When the (11-20) AuFeSr2O6 surface [R-3, #148] (thickness t = 11.2 Å) is calculated with GGA-PBEsol (remark: not the ground state), the γ_surf is 0.64 J/m^2.
When the (001) Al2Pd5 surface [C2/c, #15] (thickness t = 10.7 Å) is calculated with AM05 (remark: doubtful: it includes the strain energy of another functional's geometry), the γ_surf is 1.86 J/m^2.
When the (101) TiMg surface [P4/nmm, #129] (thickness t = 10.9 Å) is calculated with EAM (force field), the γ_surf is 0.90 J/m^2.
When the (11-20) SnZrScC surface [P6_3mc, #186] (thickness t = 8.3 Å) is calculated with GGA-PBEsol, the γ_surf is 2.00 J/m^2.
When the (110) surface of Ta5Rh4Pt [P4/mmm] (6.0 Å film) is calculated with HSE (remark: doubtful: it includes the strain energy of another functional's geometry), the γ_surf is 2.81 J/m^2.
When the (110) Ca3Sr2Ba surface [P4/mmm, #123] (thickness t = 13.0 Å) is calculated with HSE (remark: doubtful: it includes the strain energy of another functional's geometry), the γ_surf is 0.34 J/m^2.
We ran SCAN+rVV10 on the (100) surface of FrNa2AsS4 [I-42m] (14.4 Å film) (remark: doubtful: it includes the strain energy of another functional's geometry) and found that its γ_surf is 0.34 J/m^2.
When the (110) surface of Y3Zn2Ga [P4/mmm] (9.9 Å film) is calculated with WC (remark: doubtful: it includes the strain energy of another functional's geometry), the γ_surf is 1.35 J/m^2.